Simulation summary

| formula | space group | system | functional | remark | principal ¹³C hyperfine coupling constant of smallest magnitude [MHz] | ¹³C hyperfine principal value A_2 (intermediate in magnitude) [MHz] | largest-magnitude principal value of the ¹³C hyperfine tensor [MHz] | part of the ¹³C hyperfine constant a_iso due to core-electron spin polarization [MHz] |
|---|---|---|---|---|---|---|---|---|
| cubic C | Fd-3m | Si–S complex (Si_C–S_C), charge -1, spin 1/2, about Cs symmetry, nucleus: C with 4 C at 1.53 to 1.59 Å, 4.55 Å from the atom with the most spin | HSE06 | - | 53.8 | 54.5 | 55.0 | 1.37 |
| 4H-SiC | - | Pt-for-Si substitution (Pt_Si), 4H polytype, charge 0, spin 1, on the hexagonal site of Si, about Cs symmetry, nucleus: C with 3 Si at 1.85 to 1.86 Å and 1 Pt at 2.06 Å, 2.06 Å from the atom with the most spin | HSE06 | the ground state is unsure | 4.13 | 8.22 | 38.2 | -13.9 |